Ru3Al2Ge [Cmmm] by RPA on RPBE's orbitals, for r2SCAN's lowest face → E_surf (RPA) 2.32 J/m2